DFT results

Q: What does r²SCAN give for tetragonal MnPdAu$_2$ (P4/mmm)?
A: The real permittivity ε′ at 633 nm is -3.9 and the imaginary part of the dielectric function at 633 nm is 18.

Q: What does r2SCAN+rVV10 give for monoclinic Lu$_2$NCl$_3$ (C2/m)?
A: The hole effective mass along [010] is 0.88 m_e.

Task: estimate the r2SCAN+U result for monoclinic NaPb$_2$MoF$_8$ (P2/m).
Answer: Na-site V$_{zz}$ -1.96 ×10²¹ V/m², asymmetry parameter of the electric field gradient at Na 0.43, modulus of the sodium nuclear quadrupole coupling e²Qq/h 4.93 MHz, highest-frequency Na NQR line 2.54 MHz, Pb-site V$_{zz}$ 16.8 ×10²¹ V/m² and asymmetry parameter of the electric field gradient at Pb 0.74

Q: What does r²SCAN give for tetragonal Ba$_2$AgGa (P4/mmm)?
A: The real permittivity ε′ at 633 nm is -3.2 and the imaginary part of the dielectric function at 633 nm is 7.3.

Q: What does r2SCAN+rVV10 give for Ba2CdBiSb (Cmc21)?
A: The Sb-site V$_{zz}$ is -19.9 ×10²¹ V/m², the asymmetry parameter of the electric field gradient at Sb is 0.68, the modulus of the antimony nuclear quadrupole coupling e²Qq/h is 261 MHz and the highest-frequency Sb NQR line is 72.8 MHz.

Q: What does r²SCAN give for monoclinic BaCaPd (P2$_1$/m)?
A: The λ at the reflectance dip is 420 nm and the reflectance at the dip minimum is 34 %.

Task: estimate the r²SCAN result for orthorhombic CaPdIn$_3$ (Pnma).
Answer: mean Bader atomic volume of calcium 15.6 Å3, mean Bader atomic volume of palladium 22.9 Å3 and mean Bader atomic volume of indium 26.6 Å3

Task: estimate the r²SCAN result for Gd(IO3)3 (P21/c).
Answer: effective mass of holes in the [10$\bar{1}$] direction 3.0 m_e, hole effective mass along [010] 7.6 m_e and hole effective mass at 21° from the normal to the bc plane 7.6 m_e

Q: What does r²SCAN give for SrCa12Ag6 (Im-3)?
A: The silver 4d occupation number per atom is 9.9 and the normalized first moment of the occupied Ag 4d projected density of states about E$_F$ is -5.16 eV.

Q: What does r²SCAN give for hexagonal ZrCoAl (P$\bar{6}$2m)?
A: The total magnetic moment per atom is 0.10 μB/atom.

Q: What does r2SCAN + spin-orbit coupling give for tetragonal CsScCl$_2$F$_2$ (P4/mmm)?
A: The VB spin splitting is 0.00 meV, the linear spin-splitting coefficient for holes is 0.00 eV Å, the spin-splitting energy ΔE (CB) is 0.00 meV and the conduction band spin splitting parameter α$_c$ is 0.00 eV Å.

Q: What does r²SCAN give for rhombohedral GdAuAl$_4$Ge$_2$ (R$\bar{3}$m)?
A: The gadolinium 5d occupation number per atom is 2.1, the normalized first moment of the occupied Gd 5d projected density of states about E$_F$ is -3.09 eV, the gadolinium 4f occupation number per atom is 7.1, the normalized first moment of the occupied Gd 4f projected density of states about E$_F$ is -6.01 eV, the gold 5d occupation number per atom is 9.5 and the normalized first moment of the occupied Au 5d projected density of states about E$_F$ is -6.91 eV.